DD-PBE0 on HSE06 geometries gives a defect pair of a substitutional S impurity at the O site and a substitutional Li impurity at the Zn site (SO–LiZn) in wurtzite ZnO (charge 0, spin 1/2, about Cs symmetry, nucleus: S with 3 Zn at 2.28 to 2.30 Å and 1 Li at 2.43 Å, part of the defect and with the most spin) (remark: this charge is never the stable one) a quadrupole coupling eQVzz/h of ³³S of -32.6 MHz and a net spin on the atom (in its Voronoi cell) of 0.587 electrons.
DD-PBE0 on HSE06 geometries gives a defect pair of a substitutional S impurity at the O site and a substitutional Hf impurity at the Si site (SO–HfSi) in quartz (SiO₂) (P3₂21) (charge +3, spin 1/2, about C1 symmetry, nucleus: S with 1 O at 1.58 Å and 1 Si at 2.34 Å, part of the defect and with the most spin) (remark: the sign means little, as η is near 1) a quadrupole coupling eQVzz/h of ³³S of 38.4 MHz.
PBEsol on HSE06 geometries gives a defect pair of a substitutional S impurity at the C site and a substitutional Mg impurity at the Si site (SC–MgSi) in 4H-SiC (P6₃mc) (4H polytype, charge +1, spin 1/2, on the quasi-cubic site of C and the quasi-cubic site of Si, about C1 symmetry, nucleus: S with 3 Si at 2.16 to 2.17 Å and 1 Mg at 2.36 Å, part of the defect, 3.29 Å from the atom with the most spin) a quadrupole coupling eQVzz/h of ³³S of 11.8 MHz and a net spin on the atom (in its Voronoi cell) of 0.006 electrons.
DD-PBE0 on HSE06 geometries gives a defect pair of S at a substitutional site and Ga at a substitutional site (SSi–GaSi) in c-Si (charge 0, spin 1/2, about C3v symmetry, nucleus: S with 3 Si at 2.39 to 2.40 Å and 1 Ga at 2.59 Å, part of the defect, 2.39 Å from the atom with the most spin) (remark: probably depends on the cell's size) a quadrupole coupling eQVzz/h of ³³S of 13.1 MHz and a net spin on the atom (in its Voronoi cell) of 0.046 electrons.
PBEsol on HSE06 geometries gives a defect pair of a substitutional S impurity at the O site and a substitutional C impurity at the O site (SO–CO) in monoclinic HfO₂ (charge -1, spin 1/2, on the O site with 4 Hf at a mean 2.20 Å and the O site with 3 Hf at a mean 2.08 Å, about C1 symmetry, nucleus: S with 4 Hf at 2.37 to 3.02 Å, 1 C at 2.39 Å and 1 O at 2.70 Å, part of the defect, 2.39 Å from the atom with the most spin) (remark: this charge is never the stable one; the sign means little, as η is near 1) a quadrupole coupling eQVzz/h of ³³S of 12.6 MHz.
DD-PBE0 on HSE06 geometries gives a defect pair of S at a substitutional site and B at a substitutional site (SGe–BGe) in diamond-cubic Ge (at the measured lattice, charge 0, spin 1/2, about Cs symmetry, nucleus: S with 1 B at 2.01 Å and 2 Ge at 2.46 Å, part of the defect, 2.96 Å from the atom with the most spin) a quadrupole coupling eQVzz/h of ³³S of 19.5 MHz and a net spin on the atom (in its Voronoi cell) of 0.106 electrons.
r2SCAN on HSE06 geometries predicts that a defect pair of a substitutional S impurity at the N site and a substitutional S impurity at the N site (SN–SN) in w-AlN (charge -1, spin 1/2, about Cs symmetry, nucleus: S with 4 Al at 2.21 to 2.25 Å, part of the defect, 2.25 Å from the atom with the most spin) has a quadrupole coupling eQVzz/h of ³³S of 3.07 MHz and a net spin on the atom (in its Voronoi cell) of 0.001 electrons.